Computed values

PtCo2Si6 [Immm] was studied in DFT (PBEsol), where its atomic volume equals 13.5 Å3/atom.
anti-CdCl2-type cesium monoxide (-0.75% biaxial strain in the (0001) plane) was studied in PET-MAD-S 1.6 (machine-learned potential) (remark: doubtful: it relaxed to a cell whose proportions differ from the given one's by over 8%), where its frequency of the lowest Γ-point optical mode (negative values denote imaginary frequencies) equals 52.95 1/cm.
TaBaO3 [Pm-3m] was studied in WC, where its density of states within about 0.2 eV of the Fermi energy equals 0.230 states/eV per atom.
orthorhombic silicon(IV) sulfide (-1.5% uniaxial strain along [010]) was studied in PBE+D3(BJ), where its hole conductivity effective mass (directional harmonic mean) equals 1.512 m_0, its strain energy per atom equals 0.109 meV atom⁻¹ and its uniaxial stress (+ tensile, − compressive) equals -0.085 GPa.
Ti3Nb [Imm2] (-3% biaxial strain in the (100) plane) was studied in DFT (PBE), where its density of states within about 0.2 eV of the Fermi energy equals 1.254 states/eV per atom, its average band velocity magnitude at EF equals 2.786 10⁵ m/s, its strain energy per atom equals 27.46 meV atom⁻¹ and its ⟨σ∥⟩ (tension positive) equals -8.091 GPa.
TiNbSr2O6 [P4/mmm] (+3% biaxial strain in the (100) plane) was studied in PET-OMAD-S (machine-learned potential), where its strain energy per atom equals 24.91 meV atom⁻¹ and its ⟨σ∥⟩ (tension positive) equals 10.08 GPa.
Within DFT (PBEsol), zinc-blende CdTe [F-43m] (at 1 GPa) is found to have a calculated direct band gap of 0.713 eV. When CdTe (cubic, F-43m) at ambient pressure is measured, the band gap is 1.44 eV (direct).
Within DFT (PBE), Ti2SrPbO6 [I-42m] (on the lattice of PbSrSn2O6) (remark: doubtful) is found to have an average electron effective mass of 0.72 m_0.
Within HSE06 hybrid DFT, a sheet of PbCdBr4 (+1% biaxial strain in its plane) is found to have an E_vac − E_CBM of 3.37 eV.
dicobalt phosphide [Fm-3m] (+2.25% biaxial strain in the (001) plane, other dimensions held) was studied in DFT (PBEsol), where its average band velocity magnitude at EF equals 4.578 10⁵ m/s, its strain energy per atom equals 19.83 meV atom⁻¹ and its ⟨σ∥⟩ (tension positive) equals 12.08 GPa.
Cs3Bi [P63/mmc] was studied in PET-OMat-S (machine-learned potential), where its atomic volume equals 59.1 Å3/atom.
Within PBE0, HfSi2O6 [C222] is found to have a calculated direct band gap of 7.672 eV.